First-principles data

Task: estimate the optB86b-vdW result for a 6-layer stack of BN in Ab Bc Ca Ab Bc Ca stacking (sites lettered from the bottom, anions in capitals) (remark: not checked against measurements).
Answer: valence band maximum relative to the vacuum above -5.284 eV and conduction band minimum relative to the vacuum above -1.556 eV

Q: What does GGA-PBEsol give for diffusion of the $\mathrm{Si_{Rh}}$-$\mathrm{V_{Rh}}$ complex in Rh (Fm$\bar{3}$m, No. 225) (path: the lowest for long-range travel) (remark: a rival form or path lies close; this method missed its lab check)?
A: The migration barrier at a hydrostatic volume change of -1.5% is 1.377 eV, the migration barrier at a hydrostatic volume change of +1.5% is 1.246 eV, the migration barrier at -2% biaxial strain in the (111) plane in the most favourable orientation is 1.285 eV, the migration barrier at +2% biaxial strain in the (111) plane in the most favourable orientation is 1.124 eV, the migration barrier at -1% strain under uniaxial stress along [100] in the most favourable orientation is 1.307 eV and the migration barrier at +1% strain under uniaxial stress along [100] in the most favourable orientation is 1.230 eV.

Q: What does ωB97M-V//r²SCAN+rVV10 give for the reaction Pb* + F* + CH3OH(g) → Pb(OCH3)* + HF(g) at a top Pb atom (originally bonded to 7 F) on β-PbF2(111) (1.35 nm² cell) (remark: not checked against measurements)?
A: The reaction energy of the ligand's uptake is 0.57 eV.

Q: What does GGA-PBEsol give for perovskite BaTiO3 with 1 Al for Ti and 1 F for O in 8 formula units (lowest arrangement found, stress-free, space group Cm) (remark: not checked against measurements)?
A: The lowest zone-center optical phonon (40-atom cell, no LO-TO splitting) is 94 cm-1 and the highest zone-center optical phonon (40-atom cell, no LO-TO splitting) is 767 cm-1.

Task: estimate the r²SCAN result for an O atom (bonded to 1 In and 3 Zn; 3.46 Å from the defect) at an O vacancy (charge 0; the missing O was bonded to 2 In and 2 Zn; nearest metals In at 1.4 Å, Zn at 2.2 Å, Zn at 2.6 Å, Zn at 2.6 Å and In at 2.7 Å) in amorphous 5:1:6 indium-gallium-zinc oxide (remark: not checked against measurements; a learned potential made the glass; with the core hole its sign may differ).
Answer: initial-state O 1s binding-energy shift (relative to its element's mean in the defect-free film) 0.28 eV and initial-state O 1s binding-energy shift (relative to the same atom without the defect) -0.01 eV

Q: What does r²SCAN give for a free-standing 1.65 nm diameter [100] nanowire of MoSi2 (I4/mmm) (51 atoms per repeat, as Mo17Si34) (remark: magnetic here, unlike the bulk, perhaps spuriously; functionals differ widely on its moments; its moments gain little, and may vanish with more k-points; another spin state competes)?
A: The density of states at the Fermi level is 0.316 states/(eV atom).

Task: estimate the r²SCAN+rVV10 result for atomic S adsorbed on Si(100)-(2×1), with one Cl on each dimer atom (coverage 0.85 per nm²) (remark: a bond of the surface opens).
Answer: net Bader charge on the adsorbate -1.34 e, vacuum level shift on adsorption 0.00 eV and magnitude of the adsorbate's Hirshfeld spin moment 0.00 μB

Task: estimate the PBE0-D3(BJ)//ωB97X-D3(BJ) result for dissociative electron capture by gaseous WCl$_{5}$(NCO) to give WCl$_{4}$(NCO) + Cl⁻ (remark: not checked against measurements).
Answer: thermochemical threshold energy at 0 K -1.23 eV

Q: What does RPBE//rev-vdW-DF2 give for the elementary step SiClI$_{3}$* + * → SiClI$_{2}$* + I* on Mo$_{3}$Si(110) with Si termination (remark: the barrier may be too low, as DFT didn't follow the whole path)?
A: The activation barrier from the adsorbed reactant is 0.20 eV and the energy of the transition state relative to the gas-phase reactant is -0.63 eV.

Task: estimate the RPBE//rev-vdW-DF2 result for H transfer from adsorbed SiHCl$_{3}$ to the Si/Ti-terminated C54-TiSi$_{2}$(131) surface (unit cell with a < b < c) to give SiCl$_{3}$* and H* (remark: further bonds break past the saddle).
Answer: activation barrier from the adsorbed reactant 0.18 eV and energy of the transition state relative to the gas-phase reactant 0.17 eV

Q: What does HSE06-D3(BJ)//r²SCAN+rVV10 give for the reaction Ga(NMe2)* + 2 F* → Ga vacancy + GaF2(NMe2)(g) at a top Ga atom (originally bonded to 3 F and 2 O) on fluorinated β-Ga$_{2}$O$_{3}$ (010) surface with an F coverage of 11.6 nm⁻² (1.37 nm² cell) (remark: not checked against measurements; the surface is metastable, as it has a lower form)?
A: The desorption energy of the etch product is 5.11 eV.

Q: What does PBEsol + Boltzmann transport with a constant relaxation time give for hexagonal BaZrSe$_{3}$ (r2SCAN structure) (remark: the same calculation in r2SCAN missed its lab check on Hall coefficients for a constant mean free path; without dispersion, so weakly bound layers or chains may lie too far apart; its Fermi surface is small, so slight doping could change this greatly; it has a gap, or nearly one, in some functional, so may be no metal; the mean Hall coefficient's sign depends on the scattering that is assumed; may not be converged)?
A: The ordinary weak-field Hall coefficient at 295 K (negative if electron-like) (field along a) is -111 ×10⁻¹⁰ m³/C, the ordinary weak-field Hall coefficient at 295 K (negative if electron-like) (field along c) is 50.0 ×10⁻¹⁰ m³/C and the ordinary weak-field Hall coefficient at 295 K (negative if electron-like) (averaged over directions) is -57.6 ×10⁻¹⁰ m³/C.